According to PBEsol+U, KNa4CuO2Se (P4/mmm, #123) has a hole conductivity effective mass (directional harmonic mean) of 0.960 m_e.
At the DFT (PBEsol) level, InAl3P3Sb (P3m1, #156) shows a hole conductivity effective mass (directional harmonic mean) of 0.270 m_e, a G_Hill of 35.14 GPa, a VRH Young's modulus of 90.41 GPa, an elastic constant C11 of 121.4 GPa and an elastic constant C12 of 48.77 GPa.
According to DFT (r2SCAN), scandium aluminate (R3c, #161) has a hole conductivity effective mass (directional harmonic mean) of 1.140 m_e and a max. Γ phonon freq. (computed cell) of 719.4 cm⁻¹.
According to DFT (PBEsol), Be4SeO3 (P-43m, #215) (remark: doubtful) has a hole conductivity effective mass (directional harmonic mean) of 0.744 m_e.
At the DFT-LDA level, B5P2AsSb2 (R3m, #160) shows a hole conductivity effective mass (directional harmonic mean) of 0.256 m_e.
According to WC, La2YScO6 (R3, #146) has a hole conductivity effective mass (directional harmonic mean) of 1.542 m_e and a LaScO3–LaYO3 mixing energy (R-3 endmembers as reference) of 6.067 meV atom⁻¹.
According to r²SCAN+D3(BJ), Hf3SSe5 (P3m1, #156) has a hole conductivity effective mass (directional harmonic mean) of 0.285 m_e.
According to DFT (PBEsol), ScZnPO (R-3m, #166) has a hole conductivity effective mass (directional harmonic mean) of 0.308 m_e, a G_Hill of 59.12 GPa, a VRH Young's modulus of 151.3 GPa, an elastic constant C11 of 190.6 GPa and an elastic constant C12 of 81.99 GPa.